Computed values

harmonic transition-state theory on rev-vdW-DF2 gives the reaction N2H4* → NH2NH* + H* on Rh(211) precovered with 5.6 Cl per nm² (1.07 nm² cell) (remark: this method missed its lab check on clean surfaces' barriers; the layer rearranges into a higher form than its reference, and a lower one may exist) a log10(k_f/s⁻¹) at 200 °C of 4.2, a log10(k_f/s⁻¹) at 300 °C of 5.8, a log10(k_f/s⁻¹) at 400 °C of 6.9 and a log10 of the reverse reaction rate per site in s⁻¹ at unit coverages and 300 °C of 6.3.